DFT results

With r2SCAN, we obtain for a Ga atom (bonded to 5 O; 3.81 Å from the defect) at an O vacancy (charge +2; the missing O was bonded to 4 Ga; nearest metals Ga at 2.1 Å, Ga at 2.1 Å, Ga at 2.1 Å, Ga at 2.2 Å and Ga at 3.3 Å) in amorphous In-Ga-O with In:Ga = 1:2 (remark: such values missed their lab check; a learned potential made the glass) a ⁷¹Ga NMR quadrupolar coupling parameter C_Q of 11.0 MHz and a quadrupole asymmetry parameter η of 0.59. Calculations on a Hf atom (bonded to 6 O at 2.01 to 2.15 Å; 3.1 Å into the orthorhombic Hf0.5Zr0.5O2 from the electrode's outer plane that the polarization points away from) in a stack of orthorhombic Hf0.5Zr0.5O2 between W(001) electrodes with 6.0 more O per nm² with r2SCAN ΔSCF (remark: atoms' shifts narrowly missed their lab check; one small model of the interface; the stack has a lower, rebuilt form; the shift's zero is unsure by a few tenths of an eV; the frozen core made Hf's shifts 21% too large in test molecules) yield a Hf 4f core-level shift (CLS) from the BE averaged over sites in orthorhombic Hf₀.₅Zr₀.₅O₂ between 3 and 5.5 Å from the metal of -0.10 eV. With B2GP-PLYP-D3(BJ)//ωB97X-D3(BJ), we obtain for gaseous InCpMe2 (name: (cyclopentadienyl)dimethylindium) (remark: not checked against measurements) a vertical ionization energy of 7.99 eV, an AIE of 7.48 eV, an electron affinity (adiabatic, anion rearranged) of 0.51 eV and a vertical detachment energy of the rearranged anion of 1.44 eV. With r2SCAN+rVV10//rev-vdW-DF2, we obtain for the Si-terminated C54-TiSi₂(111) surface with adsorbed cyclo[CH(SiCl₂)CHCHCHCH] (remark: the same calculation in rev-vdW-DF2 missed its lab check) a formation energy w.r.t. HCl(g) + SiH₄(g) + CH₄(g) + H₂(g) of 4.01 eV. With LDA, we obtain for the polar Pca2₁ phase of HfO₂ with 12.5 cat.% La and 12.5 cat.% Ta (stress-free, one quasi-random Hf24La4Ta4O64 cell, uniform polarization reversal with the polar and spacer layers swapping roles) (remark: not checked against measurements; the polar phase is strongly distorted) a ΔE(reversed − initial), same dopant site occupancy of -11.1 meV per formula unit and a spontaneous polarisation along c, taken as half the switched charge of 53.0 μC/cm². Calculations on P42/nmc-phase HfO₂ whose cation sites are 6.25% Al and whose O sites are 1.56% vacant, the vacancies compensating the dopant (clamped to the polar phase's (111) plane at -1% biaxial strain, in its own lowest orientation, one quasi-random Hf30Al2O63 cell) with HSE06 on r2SCAN+rVV10 geometries (remark: the same calculation in r2SCAN+rVV10 missed its lab check; the tetragonal cell is distorted, and is tetragonal only on average) yield an energy relative to the polar o-phase (Pca2_1) film of 4.2 meV per formula unit. With r2SCAN+rVV10, we obtain for the reaction HfCpCl3 → HfCl3* + C5H5* (HfCpCl3 = trichloro(cyclopentadienyl)hafnium) at a full inhibitor layer of aniline (bound by aniline → C6H6N* + ½ H2; 5.4 per nm²) on bare copper(111) (1.48 nm² cell) (remark: not checked against measurements; a surface atom is drawn up, over an unknown barrier; from a constrained structure, not a true saddle) a transition-state energy referenced to the reactants at infinite separation of 3.04 eV, a reaction barrier from the adsorbed state of 3.51 eV and a TS energy on the inhibited surface relative to that on the uninhibited surface, each at its best site of 3.19 eV. Calculations on Mo diffusion by exchange with a vacancy in TiRu (Pm3̄m) (on Ru's site, paired with a vacancy of Ru) with PBEsol on r2SCAN geometries (remark: not checked against measurements) yield a vacancy–solute binding energy, positive for attraction of -0.05 eV. With HSE06 on r2SCAN geometries, we obtain for a Zn atom (bonded to 4 O; 3.08 Å from the defect) at interstitial H (charge -1; as H on metal; nearest metals In at 1.7 Å, Ga at 2.6 Å, Zn at 2.7 Å, Ga at 2.8 Å and Zn at 3.1 Å) in amorphous 2:1:3 indium-gallium-zinc oxide (remark: such values missed their lab check; a learned potential made the glass; usually not the lowest form at this charge; includes a lasting rearrangement of the glass) a ⁶⁷Zn quadrupole coupling C_Q (eQV_zz/h) of 29.2 MHz. Calculations on the complex formed by a F interstitial and a H interstitial in zincblende SiGe (F4̄3m) (an ordered alloy, charge 0, C3v symmetry, local vibrational mode: the 4th highest of 5, 2-fold degenerate, in a phonon gap) with r2SCAN (remark: its lab check passed, but had no case like this) yield a harmonic vibrational frequency of 276 cm⁻¹. Calculations on the complex formed by a substitutional Zn dopant and a F interstitial in diamond cubic elemental silicon (Fd3̄m) (charge +1, C1 symmetry) with RPBE at r2SCAN's lattice yield a length of the F–Si bond at the defect center in a supercell of 64 lattice sites with single-k-point sampling of 1.659 Å. Calculations on a Si atom (bonded to 1 H at 1.70 Å and 4 Si at 2.33 to 2.54 Å; bonded to the added H; 6.8 Å into the Si from the interface) at interstitial H (charge -1; 8.2 Å into the Si from the interface) in a stack of SiO₂/Si(110) with r2SCAN ΔSCF on HSE06 geometries (remark: atoms' shifts narrowly missed their lab check; one small model of the interface; the frozen core made Si's shifts 12% too large in test molecules) yield a change in the same atom's Si 2p binding energy on introducing the defect of -0.48 eV.